DFT-LDA run on Tl₂O (dithallium oxide), N replacing O in a sheet, on 1 of 12 sublattice sites finished: net spin moment of the cell = 1 μB, largest spin moment on one atom = 0.497 μB
DFT (PBE) run on monoclinic CdMgO₄Zn₂ (Cm, No. 8), Fe replacing Zn (site 2 of 2), on 1 of 8 sublattice sites (remark: doubtful: the moment doesn't fit the electron count, so bands are partly filled on this k-mesh) finished: net spin moment of the cell = 4.473 μB, largest spin moment on one atom = 3.710 μB
PW91 run on cubic perovskite rubidium magnesium trifluoride (Pm3̄m, No. 221), Sr replacing Rb, 12.5% Sr doping (remark: doubtful) finished: net spin moment of the cell = 0.032 μB, largest spin moment on one atom = 0.000 μB
DFT (PBE) run on rhombohedral In₂N₅Y₃ (R3̄m, No. 166), Pb replacing In, on 1 of 6 sublattice sites finished: net spin moment of the cell = 0.938 μB, largest spin moment on one atom = 0.138 μB